LaPt (Cmcm)
functional: BLYP
volume: 27.3 A^3/atom